We ran HSE06@PBE on ordered NaTa₀.₅Nb₀.₅O₃ in Fm3̄m (at 12 GPa) and found that its calculated band gap is 3.92 eV.